## Ga-Zn-O in the amorphous phase (Ga:Zn at. ratio 2:1), Ga atom (bonded to 4 O; 3.99 Å from the defect) at an O vacancy (charge 0; the missing O was bonded to 2 Ga and 1 Zn; nearest metals Ga at 1.5 Å, Ga at 1.6 Å, Zn at 3.3 Å, Ga at 3.3 Å and Ga at 3.5 Å)
HSE06 on r²SCAN geometries results
remark: such values missed their lab check; a learned potential made the glass
⁷¹Ga quadrupolar coupling constant C_Q: 20.5 MHz